First-principles data

## InAlB2Sb4 in Cm, monoclinic
PBE+D3(BJ) results
remark: doubtful: it includes the strain energy of another functional's geometry
energy of formation: 0.41 eV per atom

## tantalum molybdenum sulfide (TaMoS4) in Pmmn, orthorhombic, free-standing 2D crystal, 2L
r2SCAN+rVV10 results
density of states within about 0.2 eV of the Fermi level: 0.372 states/eV per atom

## L10 CoNi
DFT-PBEsol results
lattice constant a: 2.427 Å
lattice constant c: 3.531 Å
density: 9.393 g/cm³
mean distance to the nearest neighbour: 2.427 Å
shortest distance between two atoms: 2.427 Å

## scandium manganese aluminum carbide (Sc2MnAlC) in P4/mmm, tetragonal
MACE-MPA-0 (machine-learned potential) results
remark: doubtful: the cell and its end members may not have kept one structure
energy of mixing from Mn3AlC and Sc3AlC in the Pm-3m structure: 18.52 meV/atom

## zinc-blende gallium(III) phosphide (110), t_film = 5.8 Å
HSE06@PBE results
electron affinity: 4.82 eV
expt.: electron affinity = 3.45 eV (single crystal, (110) face, cleaved surface, approximate preliminary value, photoemission)

## B2 ruthenium monosilicide, neutral missing Ru atom (v_Ru), 32-site supercell, μ_Si at the Si-rich limit
r2SCAN+rVV10 results
remark: doubtful: it includes the strain energy of another functional's geometry
defect formation energy: 0.99 eV

## SnGe3 in P3m1, neutral Sn vacancy (site 2 of 2), 32-atom cell, Ge-rich
r2SCAN+rVV10 results
remark: doubtful: it includes the strain energy of another functional's geometry
defect formation energy: 0.80 eV

## Ta3Sn intermetallic in Pm-3n, cubic
DFT (LDA) results
lattice constant a: 5.228 Å
expt.: a = 5.277 Å (A15)

## iron cobalt boride (FeCoB2) in Pmn21, orthorhombic, (100) slab, t_film = 6.0 Å
DFT-PBE results
surface energy: 3.01 J/m²

## MgPbSeTe in R3m, rhombohedral, neutral missing Se atom (v_Se), 28-site supercell
PBE0 results
theoretical widest gap near the Fermi level: 2.049 eV
theoretical gap between filled and empty levels: 2.049 eV

## SiGe (11-20) in P3m1, trigonal, 4.0 Å thick hydrogen-passivated film
RPBE results
ionization potential: 4.98 eV

## niobium zirconium titanium oxide (Nb2ZrTiO8) in I4/mmm, tetragonal
DFT-PBE results
largest spin moment on one atom: 0.571 μB

## Ni2PAs in P-6m2, (11-20) surface, 3.5 Å film
DFT-PBE results
work function: 4.79 eV

## Fe3Rh3Si2Ge in P-6
DFT-PBEsol results
energy of formation: -0.40 eV per atom

## magnesium manganese oxide (Mg3MnO4) in Pm-3m, cubic, Mn-site Fe (Fe_Mn), 1/4 substitution
DFT-PBEsol results
lattice constant a: 4.253 Å
mean distance from the doped site to its 6 nearest neighbours: 2.120 Å
change in volume per atom: -0.682 %

## LiBiHfTiO6 in R3
LAK results
hole mass (harmonic mean over directions): 2.411 m_e

## BaSrZrTiO6 in Pmm2
rigid-ion Morse (force field) results
remark: doubtful
volume: 13.5 Å³ per atom

## orthorhombic perovskite magnesium metagermanate (100), t_film = 10.3 Å
rigid-ion Morse (force field) results
surface energy: 1.87 J/m²

## Mg3Sn in Pm-3m, (111) surface, 7.7 Å film
WC results
remark: doubtful: it includes the strain energy of another functional's geometry
surface energy: 0.60 J/m²

## Al in Fm-3m, (110) surface, 8.5 Å film
PBE+D3(BJ) results
surface energy: 1.42 J/m²
expt.: Al (Fm-3m): mean surface energy = 1.14 J/m² (in ultra high vacuum or helium)

## GaBAs2 in P-4m2, C substituting for B, 1 in 8
DFT-PBE results
theoretical gap between filled and empty levels: 0.000 eV

## BaSr3Zr2Sn2O12 in I4mm
PBE0+D3(BJ) results
theoretical band gap: 5.06 eV

## Bi2In2As3Br3 in Cm, monoclinic, free-standing 2D crystal, 1L
PBE+D3(BJ) results
remark: doubtful
ionization potential: 5.32 eV

## LaScNb2O8 in Cm
RPBE results
remark: doubtful: it includes the strain energy of another functional's geometry
energy of formation: -2.88 eV per atom